First-principles data

Cd4Se3Te (Cm), As incorporated on the Se sublattice (site 2 of 3), 1 of 12 replaced | SevenNet-0 (machine-learned potential) | substitution energy: 1.2 eV
B20 RhSi (P213), Sb substituting for Si, 1 in 16 | PET-MAD-S 1.6 (machine-learned potential) | substitution energy: 2.1 eV
LiAg3O2 (Ibam), Zn incorporated on the Li sublattice, 1 of 4 replaced | PET-OMat-S (machine-learned potential) | substitution energy: 1.5 eV
Al2CS (R3m), N incorporated on the C sublattice, biaxially strained by -3.6% in the ordered crystal's own (0001) plane, 1 out of 7 | r2SCAN meta-GGA | substitution energy: -1.8 eV